According to DFT (r2SCAN), Si (space group Cmcm, orthorhombic) has a computed electronic band gap of 0.60 eV. Measurements on Si (diamond-type) find a band gap of 1.1 eV (indirect).